Q: What does RPBE//rev-vdW-DF2 give for the reaction 2 Ru(C6H6)(chd)(g) + 3 SiH4(g) → Ru2Si3(s) + 2 C6H6(g) + 6 C2H2(g) + 8 H2(g) (chd: 1,3-cyclohexadiene) (remark: this method missed its lab check, putting depositions too far uphill)?
A: The reaction energy (electronic) is 7.57 eV, the thermodynamic driving force as ΔG of reaction at 200 °C, each gas at 1 bar is -1.05 eV, the thermodynamic driving force as ΔG of reaction at 300 °C, each gas at 1 bar is -2.61 eV and the thermodynamic driving force as ΔG of reaction at 400 °C, each gas at 1 bar is -4.19 eV.

Q: What does transition-state theory on r2SCAN+rVV10 give for the reaction BuCN → C5H8N* + H* (by C-H scission; BuCN = pentanenitrile) on clean Cu(111) (0.88 nm² cell, gas at 10 Pa) (remark: this method missed its lab check on sticking probabilities)?
A: The Arrhenius parameter E$_a$ for the rate constant from the adsorbed state at 250 °C is 1.02 eV, the log10(ν / s⁻¹) of the reaction out of the adsorbed state at 250 °C is 13.2, the lg(k/s⁻¹) for the reaction starting from the adsorbed state, 250 °C is 3.4, the base-10 logarithm of the reverse rate coefficient in s⁻¹ at 250 °C is 8.0 and the log10 of the reactive sticking probability at 250 °C is -5.5.

Q: What does r2SCAN + Boltzmann transport with a constant relaxation time give for CaAl$_2$Si$_2$ (space group P$\bar{3}$m1, trigonal) (r2SCAN structure) (remark: this method missed its lab check on Hall coefficients for a constant mean free path; a component's sign depends on the scattering that is assumed; may not be converged; so anisotropic that a polycrystal's value can lie far from the mean)?
A: The ordinary Hall coefficient for B ∥ a and ω$_{cτ}$ ≪ 1 at 295 K (R$_H$ < 0 for electrons) is 2.66 ×10⁻¹⁰ m³/C, the low-field ordinary Hall coefficient R$_H$ at 295 K for B ∥ c is -5.89 ×10⁻¹⁰ m³/C and the direction-averaged initial slope dρ_H/dB of the ordinary Hall resistivity at 295 K (negative if electron-like) is -0.190 ×10⁻¹⁰ m³/C.

Q: What does binary-encounter-Bethe (BEB) theory on Hartree-Fock orbitals with an ωB97M-V threshold give for gaseous SnCl3(NiPr2) (name: trichloro(diisopropylamido)tin) (remark: not checked against measurements)?
A: The total electron ionization cross section at 10 eV is 0.235 Å², the total electron ionization cross section at 12 eV is 0.547 Å², the total electron ionization cross section at 15 eV is 2.69 Å², the total electron ionization cross section at 20 eV is 9.32 Å², the total electron ionization cross section at 30 eV is 19.1 Å² and the total electron ionization cross section at 50 eV is 27.4 Å².

Q: What does r2SCAN+rVV10 give for a freestanding HfO$_2$ membrane with (001) faces and 6 cation layers, derived from the polar oIII polymorph (Pca2_1) (polar axis c, with 1 × (O replaced by 2 F) on each face per 26 Å² cell, faces named by its polarization as cut) (remark: not checked against measurements; the film left that phase as it relaxed, and what it became depends on the search)?
A: The excess stress per surface in the direction of the 5.01 Å cell edge (positive values tensile) is -3.37 N/m, the excess stress per surface transverse to the 5.01 Å cell edge (positive values tensile) is 2.47 N/m and the magnitude of the excess shear stress per face along the 5.01 Å cell edge is 0.37 N/m.

Task: estimate the r2SCAN ΔSCF on r2SCAN+rVV10 geometries result for an O atom (in C2H5O; bonded to C, and to Al of the surface) of reacted EtOH (split into C2H5O (on Al) and H (on N)) on bare, unpassivated (10$\bar{1}$0) AlN (coverage 1.08 per nm²) (remark: its lab check passed, but had no case like this; other products may be lower).
Answer: O 1s core-electron binding energy (CEBE) from the adsorbate-free substrate's vacuum level on a scale anchored to one measured line 535.57 eV

Q: What does rev-vdW-DF2 give for solid C12H27S3Sb (SMILES CC(C)(C)[S][Sb]([S]C(C)(C)C)[S]C(C)(C)C) (molecular crystal, space group P63, 2 formula units per primitive cell, an ordered model of a disordered crystal) (remark: this method missed its lab check on differences between like compounds; this functional's sublimation energies depend on the pseudopotentials)?
A: The sublimation energy excluding zero-point and thermal contributions is 130.9 kJ mol⁻¹, the subl. enthalpy (298 K, ΔE$_{static}$ − 2RT approximation) is 126.0 kJ mol⁻¹, the cohesive energy of the crystal relative to unrelaxed molecules is 136.2 kJ mol⁻¹ and the intramolecular energy change on going from the crystal conformation to the relaxed gas-phase conformation is -5.3 kJ mol⁻¹.

Q: What does r2SCAN+rVV10 give for the etch step (*C)SiH3 + H(g) → *C• + SiH4(g) (H• breaking the last Si-C back bond, from the Si side; once the site has reacted with 2 H2) on H/4H-SiC(0001) at a coverage of one H on every surface Si site (0.98 nm² cell) (remark: on the hexagonally stacked one of this polytype's two terraces)?
A: The E$_{HOMO}$ (slab, before reaction, vs. vacuum) is -6.03 eV and the E$_{LUMO}$ (slab, before reaction, vs. vacuum) is -3.22 eV.

Task: estimate the r2SCAN+rVV10 result for rock salt GaN with Ca on 16.7% of the cation sites and Ta on 8.33% of the cation sites (stress-free, one quasi-random Ga36Ca8Ta4N48 cell).
Answer: effective CN of Ga 4.5, average bond length of Ga 2.040 Å, effective CN of Ta 5.2, average bond length of Ta 2.068 Å, effective CN of Ca 5.7 and average bond length of Ca 2.411 Å

Q: What does r2SCAN+rVV10 give for polar orthorhombic (Pca2_1) ZrO$_2$, La on 3.12% of cation sites, Y on 3.12% of cation sites, compensating O vacancies on 1.56% of O sites (stress-free, one quasi-random Zr30LaYO63 cell, uniform polarization reversal with the polar and spacer layers swapping roles) (remark: this method missed its lab check; real films switch at far lower fields)?
A: The forward-switching intrinsic E$_c$, from the steepest gradient of the energy–polarization path is 8.1 MV/cm and the intrinsic coercive field for backward switching, from the steepest slope of the energy path is 6.8 MV/cm.

Task: estimate the r2SCAN+rVV10//rev-vdW-DF2 result for H$_2$O* → OH* + H* on Ir(111) precovered with 5.8 O/nm² (1.03 nm² cell) (remark: not checked against measurements).
Answer: surface reaction energy ΔE, each adsorbate in its own cell 0.47 eV

Q: What does HSE06 on r2SCAN geometries give for an O atom (bonded to 2 In and 1 Ga at 1.82 to 2.18 Å) in amorphous In-Ga oxide (In:Ga = 3:1) (defect-free, quenched sample 3) (remark: such values missed their lab check; a learned potential made the glass)?
A: The ¹⁷O quadrupole coupling C_Q (eQV_zz/h) is 4.35 MHz.

Q: What does rev-vdW-DF2 with spin-orbit coupling give for two-layer ZrSe$_2$ with antiparallel alignment and atomic planes ordered AbC AcB from bottom to top (under a vertical pressure of 1 GPa, sites lettered from the bottom, anions in capitals) (remark: not checked against measurements)?
A: The valence band maximum at the Γ point with respect to the top-surface vacuum level is -5.494 eV, the VBM weight on layer 1 from the bottom is 76 %, the VBM weight on layer 2 from the bottom is 24 %, the CBM energy at the M point referenced to the top-surface vacuum level is -5.326 eV, the layer-projected weight of the conduction band minimum (CBM) on layer 1 from the bottom is 2 % and the layer-projected weight of the conduction band minimum (CBM) on layer 2 from the bottom is 98 %.

Q: What does transition-state theory on PBEsol with r2SCAN+rVV10's prefactor give for a Pt monomer at a close-packed step on Mo(110) (remark: the same calculation in r2SCAN+rVV10 missed its lab check on barriers)?
A: The hopping rate per path along the step edge, at its foot, at 25 °C is 14000 s⁻¹, the hopping rate per path along the step edge, at its foot, at 100 °C is 580000 s⁻¹, the hopping rate per path along the step edge, at its foot, at 250 °C is 4.1e+07 s⁻¹ and the hopping rate per path along the step edge, at its foot, at 400 °C is 4.4e+08 s⁻¹.

Task: estimate the r2SCAN+rVV10 result for the reaction Si3H8(g) + H* → SiH3* + Si2H6(g) (exchange with a surface group; the molecule's Si atom gives one of its own H atoms to the leaving group, and takes the surface's) at a surface Si atom on H-passivated Si(001)-(2×1) with one Ge atom immediately below the reaction site (2.36 nm² cell).
Answer: TS distance between the two Si atoms that become bonded 3.31 Å, distance between Si and H at the transition state, the shorter of two bonds the reaction forms 1.59 Å, TS bond distance Si-H, longer of the two bonds formed in the reaction 2.09 Å, R(Si-Si) in the transition-state geometry, bond broken 2.92 Å, TS bond length of the shorter of the two Si–H bonds that are cleaved 1.53 Å and TS bond length of the longer of the two Si–H bonds that are cleaved 1.72 Å

Task: estimate the B3LYP-D4/C-PCM with no outer waters result for the aqueous [Mn(NH$_2$OH)(H$_2$O)$_5$]²⁺ ion (octahedral, sextet, ligand bound by 1 O on N, protonated at amine N; ligand, in any protonation state: hydroxylamine).
Answer: bond length from Mn to the ligand's O on N 2.097 Å, minimum Mn–O(H2O) bond distance 2.219 Å and longest Mn–water bond distance 2.267 Å

Q: What does harmonic transition-state theory on RPBE//rev-vdW-DF2 give for hfac* + CH$_3$CH$_2$OH* → Hhfac* + CH$_3$CH$_2$O* on Rh(111) (Hhfac: hexafluoroacetylacetone (enol), hfac: hexafluoroacetylacetonate) (remark: a lower minimum lies just before the saddle)?
A: The log10(k$_f$/s⁻¹) at 200 °C, per site at unit coverages is 8.9, the log10(k$_f$/s⁻¹) at 300 °C, per site at unit coverages is 9.3 and the log10(k$_f$/s⁻¹) at 400 °C, per site at unit coverages is 9.6.

Task: estimate the ωB97M-V//ωB97X-D3(BJ) result for the gas-phase DEA reaction SnOI$_2$ + e⁻ → SnI$_2$ + O⁻ (remark: not checked against measurements).
Answer: 0 K thermochemical limit for the reaction 0.98 eV

Q: What does r²SCAN give for an O atom (bonded to 1 Ga and 3 Zn at 1.92 to 2.11 Å) in non-crystalline In–Ga–Zn oxide with [In]:[Ga]:[Zn] = 1:3:6 (defect-free, quenched sample 2) (remark: such values missed their lab check; a learned potential made the glass)?
A: The ¹⁷O quadrupole coupling C_Q (eQV_zz/h) is 3.43 MHz and the EFG asymmetry parameter η is 0.74.

Task: estimate the LC-ωPBE-D3(BJ)/SMD//B3LYP-D4 result for acid hydrolysis of the Si–O bond in the SiO$_2$ cluster model SiF$_3$-OSiH$_3$ by aqueous H$_3$O⁺ (3 further explicit waters, etchant at 1 mol/L, associative path) (remark: this method missed its lab check; probably too high, as the hydronium must stay beside the bond).
Answer: relative Gibbs energy of the pre-reactive complex (25 °C, separated reactants as zero) 35.1 kJ mol⁻¹, relative Gibbs energy of TS1 (Si-O bond forming and H transfer, 25 °C, separated reactants taken as zero) 58.3 kJ mol⁻¹, Gibbs free energy of the first intermediate (adduct) relative to the separated reactants at 25 °C 51.4 kJ mol⁻¹, TS2 free energy referenced to the free reactants (H-transfer step, T = 25 °C) 64.8 kJ mol⁻¹, second-intermediate free energy referenced to the free reactants (adduct, 25 °C) 59.0 kJ mol⁻¹ and ΔG(TS3, H transfer) vs. separated reactants at 25 °C 58.6 kJ mol⁻¹

Q: What does rev-vdW-DF2 give for a 3-atom Al cluster on hydroxylated α-Al2O3(0001), with 15.3 bridging OH per nm² (unreacted with the surface) (remark: the same calculation in r2SCAN+rVV10 missed its lab check; may include a change of the surface itself; rests on an intact structure that is metastable against reacting with the surface)?
A: The energy of the heaped or upright form less the flat-lying form is -0.83 eV.

Q: What does LAK on r2SCAN geometries give for an O atom (neighbours Zn at 2.00 Å (which has 4 O), Zn at 2.00 Å (4 O), Zn at 2.05 Å (4 O), In at 2.13 Å (3 O); 4.17 Å from the defect) at an O vacancy holding one H (charge 0; as H on metal; the missing O was bonded to 3 Zn; nearest metals Zn at 1.6 Å, Zn at 1.7 Å, Zn at 2.8 Å, Zn at 3.1 Å and In at 3.2 Å) in indium zinc oxide (amorphous, 1 In per 2 Zn) (remark: not checked against measurements; a learned potential made the glass; this form is never the stable one in HSE06)?
A: The contact hyperfine parameter for O-17 is -36.7 MHz, the smallest-magnitude principal value of the ¹⁷O hyperfine tensor is -24.2 MHz, the intermediate-magnitude principal value of the ¹⁷O hyperfine tensor is -24.7 MHz and the largest-magnitude principal component of the oxygen-17 hyperfine interaction is -61.1 MHz.

Task: estimate the ωB97M-V/SMD//B3LYP-D4 result for the intermediate in the aqueous oxidation of the Si-H bond of Si(SiH3)(NH2)(OH)-H (a cluster model of silicon with nitrogen) by HO2⁻ (3 further explicit waters, etchant at 1 mol/L, multistep oxidation; at this point: adduct).
Answer: Si(central)–H(leaving) Wiberg index 0.83, IAO atomic charge at the Si centre 1.17 e and leaving-hydrogen IAO charge -0.22 e

Q: What does transition-state theory on HSE06-D3(BJ)//r2SCAN+rVV10 give for the reaction N-H* + Ru(tmm)(CO)3 → N-Ru(CO)3(tmm·H)* (Ru(tmm)(CO)3 = tricarbonyl(trimethylenemethane)ruthenium) at a full inhibitor layer of 2,2,6,6-tetramethyl-3,5-heptanedione (enol) (bound by Hthd + NH2* → C11H19O2* + NH3; 1.7 per nm²) on amorphous Si$_3$N$_4$ with surface densities of 4.3 NH$_2$ and 4.3 NH per nm² (1.16 nm² cell, gas at 10 Pa) (remark: not checked against measurements; from a constrained structure, not a true saddle; its edge-sharing tetrahedra may be unusually reactive; one patch of a glass that a learned potential made; the slab has a lower form; with estimated vibrations)?
A: The lg(k/s⁻¹) for the reaction starting from the adsorbed state, 250 °C is -31.1.